Simulation summary

formula  symmetry  theory  reflectance (450 nm) [%]  reflectance (550 nm) [%]  reflectance (633 nm) [%]  reflectance (650 nm) [%]
LaFeCoB2  I-4m2  DFT-r2SCAN  37  42  48  49